1. GaAl5P5As (Cm), -1% biaxial strain in the (001) plane: r2SCAN (remark: without LO-TO splitting) top zone-centre optical mode 455 cm-1
2. Ba2Al4Si3Ge (P-4m2): PBEsol (remark: without LO-TO splitting) top zone-centre optical mode 342 cm-1
3. Cd3ZnSe3Te (Pm), -1.6% biaxial strain in the (010) plane: r2SCAN (remark: without LO-TO splitting) top zone-centre optical mode 216 cm-1
4. Co4Cu5 (I4/mmm): MACE-MPA-0 (machine-learned potential) (remark: without LO-TO splitting) top zone-centre optical mode 216 cm-1